Simulation summary

Compound  Symmetry  System  Functional  Remark  Result
the gas-phase dissociation GeEt3Cl → GeEt3 + Cl  -  -  r2SCAN-D4//ωB97X-D3(BJ)  not checked against measurements  bond strength (BDE, 0 K) 4.46 eV
C₂H₄/PtSi(011), Si-terminated, axes b < a < c  -  -  rev-vdW-DF2  -  change in zero-point energy upon adsorption 0.07 eV; net QTAIM charge on the adsorbate -1.12 e; work function shift on adsorption at 1 adsorbate per 1.58 nm² -0.33 eV; wavenumber of the stiffest harmonic adsorbate mode 3000 cm^-1
α-BeO  -  Ga_Be, charge state +1  HSE06  -  interatomic separation r(Ga-O) for the 3 O atoms closest to Ga 1.80 Å; stretching force constant between gallium and each of its 3 nearest oxygen atoms 17.7 eV/Å²; 4th shortest Ga–O interatomic distance 1.81 Å; bond-stretching force constant k between Ga and its 4th closest O atom 15.8 eV/Å²
reaction Al(acac)* → Al* + acac* on Al-terminated RuAl(100)  -  acac: acetylacetonate  rev-vdW-DF2  this method puts whole depositions too far uphill  energy of reaction with all species adsorbed separately 1.00 eV
intermediate species in the vapor-phase ligand exchange of TiF₄ with BH₃ producing TiHF₃ and BH₂F  -  singlet state, old and new bonds both present  ωB97X-D3(BJ)  -  r(Ti–F) of the scissile bond 2.06 Å; Ti-F MBO (bond broken on reaction) 0.32; r(B–H) of the scissile bond 1.26 Å; B-H MBO (bond broken on reaction) 0.75; r_Ti–H (bond formed during the reaction) 2.04 Å; Ti-H Mayer bond order (bond formed by the reaction) 0.23
CH3CHCHCCH adsorbed on Al/Ir-terminated IrAl(110)  -  -  detailed balance with unit sticking on RPBE//rev-vdW-DF2  the same calculation in rev-vdW-DF2 missed its lab check on binding energies  log₁₀ of the desorption rate coefficient in s⁻¹ at 200 °C 4.1; log₁₀ of the desorption rate coefficient in s⁻¹ at 300 °C 6.9; log₁₀ of the desorption rate coefficient in s⁻¹ at 400 °C 8.8
alpha-quartz SiO₂  P3₂21  B_Si–Sn_Si, charge 0, spin 1/2, about C1 symmetry, nucleus: O with 1 B at 1.50 Å and 1 Sn at 1.97 Å, with the most spin  HSE06  -  isotropic ¹⁷O HFCC -57.8 MHz; ¹⁷O axial hyperfine parameter b with A∥ = a + 2b -86.3 MHz; net spin within the atom's Voronoi cell 0.543 electrons; s contribution to the site's PAW-sphere spin magnetisation 0.011 electrons; integrated p spin density inside the atomic PAW sphere 0.454 electrons
monoclinic HfO₂  -  W_Hf, direction-averaged, defect charge +2, carrier-phonon scattering not included  r2SCAN + T-matrix and Boltzmann transport  this method missed its lab check on dopants that give free carriers; the defect's scattering is probably a little low; the change in the bonds probably reaches beyond the atoms calculated; the host's anharmonic force constants fit less well than usual  n_defect for a 10% reduction in κ_L at 300 K 1.4e+20 per cm³
wurtzite AlN  P63mc  interstitial O, charge 0, atom: N with 1 O at 1.47 Å and 3 Al at 1.84 to 2.00 Å, 1.5 Å from the defect  PBEsol ΔSCF on r2SCAN geometries  such values missed their lab check  E_B(N 1s) − E_B(N 1s, perfect crystal) 1.34 eV
zinc-blende AlP  F-43m  S on P's site, charge +1, no free-carrier scattering, 1e20 defects/cm³  HSE06 (partly with r2SCAN force constants) + T-matrix and Boltzmann transport  the same calculation in r2SCAN missed its lab check on dopants that give free carriers  lattice thermal conductivity at 300 K with defect scattering from the mass difference only 105 W/(m K)
cyclo[CH₂CH₂CH₂CH₂CH₂CH₂] surface species on ruthenium (101̄5)  -  -  optB88-vdW//rev-vdW-DF2  the same calculation in rev-vdW-DF2 missed its lab check  adsorption energy ΔE_ads (exothermic negative) -0.89 eV; E_form using CH₄ gas and H₂ gas as references 2.94 eV
clean (100) surface of TiN  -  reaction MoOCl4 → MoOCl3* + Cl* at a full inhibitor layer of aniline (bound by aniline → C6H6N* + ½ H2; 4.5 per nm²), less one molecule per cell,, cell footprint 1.78 nm², gas pressure set to 10 Pa  transition-state theory on rev-vdW-DF2//r2SCAN+rVV10  not checked against measurements; with estimated vibrations  E_a(from adsorbed state, 400 °C) in the Arrhenius rate law 0.81 eV; log10 of the rate constant from the adsorbed state in s⁻¹ at 400 °C 7.2; lg(k_rev/s⁻¹), T = 400 °C 11.5; log10 of the site-normalized forward reaction rate in s⁻¹ at 400 °C, treating the reaction as irreversible 4.1
the reaction CH2C* → CH2* + C* on Rh(111)  -  -  optB88-vdW//rev-vdW-DF2  the same calculation in rev-vdW-DF2 missed its lab check  activation barrier relative to the adsorbed reactant 1.63 eV
Co  P6₃/mmc  Oᵢ, FM, lowest-energy site, O coordinated by 6 Co  RPBE  -  shortest oxygen-cobalt distance 1.93 Å; distance from O to the nearest ideal Co lattice site 1.77 Å
Si(111) with a monolayer of H (one on each outermost Si atom)  -  etch step (*Si)2Si(OH)2 + H2O(g) → (*Si)Si(OH)3 + *SiH (H2O breaking the Si-Si back bond; once the site has reacted with 1 H2O), computational cell spanning 1.15 nm² in the surface plane  rev-vdW-DF2//r2SCAN+rVV10  not checked against measurements  adsorption energy ΔE_ads of the unreacted species (more negative = more strongly bound) -0.46 eV; E_rxn (product minus isolated reactants) -0.61 eV; reaction energy from separated reactants to product at the most favorable site found -0.66 eV
CaF₂(111)  -  reaction Ca* + 2 F* + SiCl4(g) → Ca vacancy + CaFCl(g) + SiFCl3(g) at a top Ca atom (originally bonded to 7 F), simulation cell with a 1.52 nm² cross-section parallel to the surface  RPBE//r2SCAN+rVV10  r2SCAN+rVV10 missed its lab check on which materials etch  overall ΔE per removed atom 4.09 eV